indium gallium aluminum nitride (In₂Ga₃Al₃N₈) (Pm), +1% (100) biaxial strain, out-of-plane dimension fixed | PBEsol | CBM effective mass 0.17 m0
cerium tin oxide (Ce₃SnO₈) (C2/m) | PBEsol (remark: doubtful) | CBM effective mass 5.42 m0
LaInSc2O6 (R3) | RPBE | CBM effective mass 0.61 m0
yttrium gallium aluminum nitride (YGaAl₂N₄) (P3m1), keeping the ScGaAl₂N₄ lattice | PBE | CBM effective mass 0.25 m0
La₂Sn₂O₇ pyrochlore, -4.5% (001) biaxial strain, out-of-plane dimension fixed | PBEsol | CBM effective mass 0.39 m0
Li₆TeO₆ (R-3), +3.6% (0001) biaxial strain, out-of-plane dimension fixed | PBEsol | CBM effective mass 0.68 m0
yttrium aluminum oxide (YAlO₃) (R-3c) | PBE | CBM effective mass 1.04 m0
Zn₃GeO₄ (R3m) | vdW-DF-cx (remark: doubtful: the gap is so narrow that the bands may be inverted) | CBM effective mass 0.16 m0
yttrium scandium niobium oxide (YScNb₂O₈) (P2), (001) plane strained biaxially by +0.75% | PBEsol | CBM effective mass 2.37 m0
calcium lead titanium oxide (CaPbTi₂O₆) (I4mm) | mBJ (remark: doubtful) | CBM effective mass 1.17 m0
Hf3Ge3Si6N16 (P1) | LDA | CBM effective mass 0.53 m0
InAl₂P₂Sb (P3m1) | PBEsol | CBM effective mass 0.11 m0
KSrHfBiO₆ (F-43m), (111) plane strained biaxially by +1.5% | BLYP (remark: doubtful) | CBM effective mass 0.36 m0
Cs₃BrI₂ (I4/mmm) | r2SCAN | CBM effective mass 0.38 m0
cubic CaTiO₃ | PBE | CBM effective mass 0.55 m0
Na₇LiB₄O₁₀ (P1), (001) plane strained biaxially by -2% | PBE | CBM effective mass 0.54 m0